When Cu on Rh's site in delafossite CuRhO2 [R-3m] is calculated with r2SCAN with HSE06 band edges (remark: further charges may be stable), the charge-state transition level (-/2-) referenced to the VBM is 2.23 eV and the charge-state transition level (-/2-) under the CBM is 0.02 eV.